NbMnRuAl [F-43m] was studied in r2SCAN (remark: metallic, and in good metals electrons carry most of the heat), where its bulk over shear modulus equals 2.42, its longitudinal sound speed equals 5.70 km/s, its transverse sound speed equals 2.94 km/s, its mean sound speed equals 3.29 km/s, its Debye temperature equals 400 K and its minimum lattice thermal conductivity equals 1.1 W/(m K).

RhPt5Zn4 [P4/mmm] was studied in r2SCAN (remark: metallic, and in good metals electrons carry most of the heat), where its bulk over shear modulus equals 2.67, its longitudinal sound speed equals 4.47 km/s, its transverse sound speed equals 2.23 km/s, its mean sound speed equals 2.51 km/s, its Debye temperature equals 308 K and its minimum lattice thermal conductivity equals 0.85 W/(m K).